MEAM (force field) gives L12 VCo3 (under biaxial strain of +2.4% in the (001) plane, other dimensions fixed) an energy relative to the unstrained cell of 15.49 meV/atom and a mean in-plane stress, positive in tension of 8.760 GPa.
SevenNet-l3i5 (machine-learned potential) gives La4PdAg3 (Pmm2) (+1.5% biaxial strain in the (001) plane, other dimensions held) an energy relative to the unstrained cell of 3.964 meV/atom and a mean in-plane stress, positive in tension of 1.450 GPa.
PET-MAD-S 1.6 (machine-learned potential) predicts that VHfCN (R3m) (+1.5% uniaxial strain along [1-100]) has an energy relative to the unstrained cell of 2.683 meV/atom and a uniaxial stress, positive in tension of 5.506 GPa.
PET-OMat-S (machine-learned potential) predicts that Ba3HfMn2O9 (#164) (+4.5% shear deformation between [0001] and [11-20]) has an energy relative to the unstrained cell of 7.156 meV/atom and a shear stress of 3.579 GPa.
SevenNet-0 (machine-learned potential) gives TiWMn (#107) (under biaxial strain of +1% in the (110) plane) (remark: doubtful: it relaxed to a cell whose proportions differ from the given one's by over 8%) an energy relative to the unstrained cell of 2.119 meV/atom and a mean in-plane stress, positive in tension of 2.153 GPa.
GGA-PBEsol gives PdCu8 (I4/mmm) (+2.4% uniaxial strain along [001]) an energy relative to the unstrained cell of 1.782 meV/atom and a uniaxial stress, positive in tension of 2.332 GPa.
r²SCAN+D3(BJ) predicts that Hf4SnS3Se7 (P3m1) (+0.8% uniaxial strain along [1-100]) has an energy relative to the unstrained cell of 0.561 meV/atom and a uniaxial stress, positive in tension of 0.985 GPa.
MACE-MPA-0 (machine-learned potential) predicts that Ag4Zn2SnSiO8 (#1) (under biaxial strain of -0.8% in the (100) plane) has an energy relative to the unstrained cell of 0.541 meV/atom and a mean in-plane stress, positive in tension of -0.721 GPa.
r²SCAN predicts that Cs3RhF6 (#12) (+1% axial strain in the [010] direction) has an energy relative to the unstrained cell of 0.058 meV/atom and a uniaxial stress, positive in tension of 0.218 GPa.
PET-OMAD-S (machine-learned potential) gives Sr3Sb2O8 (R-3m) (-2% biaxial strain in the (0001) plane) an energy relative to the unstrained cell of 4.441 meV/atom and a mean in-plane stress, positive in tension of -2.360 GPa.
r²SCAN+D3(BJ) gives SnMo3S7Te (#156) (+1.5% shear deformation between [1-100] and [0001]) an energy relative to the unstrained cell of 0.063 meV/atom and a shear stress of 0.102 GPa.
SevenNet-l3i5 (machine-learned potential) predicts that Sr4Ni3PdIn4 (#6) (under biaxial strain of -1% in the (010) plane) has an energy relative to the unstrained cell of 0.675 meV/atom and a mean in-plane stress, positive in tension of -0.442 GPa.